First-principles data

At the PBEsol ΔSCF on HSE06 geometries level, a Zr atom (bonded to 6 O at 2.05 to 2.26 Å and 1 Si at 2.83 Å; 4.0 Å from the defect's centre; 1.4 Å into the orthorhombic Hf0.5Zr0.5O2 from the interface) at an O vacancy with added H (charge -1; 0.3 Å into the amorphous SiO2 from the interface) in a stack of orthorhombic Hf0.5Zr0.5O2(100) on amorphous SiO2 (remark: atoms' shifts narrowly missed their lab check; one small model of the interface; the alloy is an ordered stand-in; atoms move off their sites) shows a core-level Zr 3d binding-energy shift (relative to the same atom without the defect) of -0.64 eV, an initial-state part of the Zr 3d shift (relative to the same atom without the defect) of -0.39 eV and a final-state (screening) part of the Zr 3d shift (relative to the same atom without the defect) of -0.25 eV. At the HSE06 ΔSCF on r2SCAN geometries level, a pair made of substitutional barium on the hafnium site and substitutional zirconium on the hafnium site in monoclinic HfO2 (charge -2, atom: Zr with 7 O at 1.93 to 2.28 Å, part of the defect) (remark: such values missed their lab check, which had only other elements) shows a core-level Zr 3d binding-energy shift (relative to Zr on Hf's site at charge 0) of -0.66 eV. At the HSE06 ΔSCF on r2SCAN geometries level, Zr on In's site next to interstitial F in bixbyite In2O3 (Ia-3) (charge 0, on the In site with 6 O at 2.13 to 2.23 Å, atom: Zr with 6 O at 2.07 to 2.21 Å and 1 F at 2.12 Å, part of the defect) (remark: such values missed their lab check, which had only other elements) shows a core-level Zr 3d binding-energy shift (relative to Zr on In's site at charge +1) of -0.33 eV.